Computed values

At the r²SCAN level, Ca2Mg2Cu3 (space group C2/m) shows a ρ × λ (worst axis) of 22.4 ×10⁻¹⁶ Ω m².

According to r2SCAN+rVV10, C3H7KN8O4 (space group No. 2) has an effective hole mass for density of states calculations of 6.9 m0, a VB effective density of states at 300 K of 4.5e+20 cm⁻³ and an energy separation between the two highest valence bands of 0.16 eV.

At the r²SCAN level, La2NiGa7 (space group No. 109) shows a mean imaginary part of the interband dielectric function from 800 to 2500 nm of 48.

At the r²SCAN level, Ru2HfAl (space group No. 123) shows a real permittivity ε′ at 633 nm of 9.3 and an imaginary part of the relative permittivity at 633 nm of 10.

According to r²SCAN, Fe2Pt (space group P63/mmc) has an optical absorption per unit volume of a small spherical particle in water between 400 and 700 nm of 11 μm²/μm³ and an optical absorption per unit volume of a small spherical particle in water between 700 and 1350 nm of 4.7 μm²/μm³.

According to r2SCAN+rVV10, K3I2Br (space group No. 164) has a conduction-band density-of-states effective mass of 0.36 m0, a NC (300 K) of 5.5e+18 cm⁻³, an energy offset of the second conduction band from the first of 1.22 eV, an effective mass of a hole (m*h) of 2.6 m0, an effective hole mass for density of states calculations of 4.2 m0 and a VB effective density of states at 300 K of 2.1e+20 cm⁻³.

According to r²SCAN, Ca3Ga2Ge2 (space group No. 71) has a cell volume per atom of 24.0 Å³ per atom.

At the r2SCAN+rVV10 level, Sr2GaSnSe5 (space group No. 36) shows a gallium 4s occupation number per atom of 1.1, a mean energy of the filled gallium 4s states measured from the Fermi level of -7.73 eV, a gallium 4p occupation number per atom of 1.8, a tin 5s occupation number per atom of 1.6, a mean energy of the filled tin 5s states measured from the Fermi level of -6.39 eV and a tin 5p occupation number per atom of 1.9.

According to r2SCAN shifted to the HSE06 gap, post-perovskite CaSnO3 has a real part of the refractive index for E ∥ a at 589 nm of 1.99, a refractive index at 589 nm for light polarized along b of 1.96 and a refractive index nc at 589 nm of 1.92.

According to r²SCAN, ZrFeCoP2 (space group I-4m2) has a mean atoms-in-molecules (AIM) charge on Zr of 1.72 e, a mean atoms-in-molecules (AIM) charge on Fe of 0.09 e, a mean atoms-in-molecules (AIM) charge on Co of -0.10 e and a mean atoms-in-molecules (AIM) charge on P of -0.85 e.

At the r2SCAN+rVV10 level, SrCa2BiN (space group No. 123) shows a stiffness coefficient c11 of 120 GPa, a stiffness coefficient c12 of 33.8 GPa, a stiffness coefficient c13 of 20.1 GPa, a stiffness coefficient c33 of 122 GPa, a stiffness coefficient c44 of 43.7 GPa and a stiffness coefficient c66 of 59.9 GPa.

According to r²SCAN, YZn3Si (space group No. 107) has an ε2 at 3 eV excluding the intraband (Drude) term of 18 and an ε2 at 5 eV excluding the intraband (Drude) term of 9.3.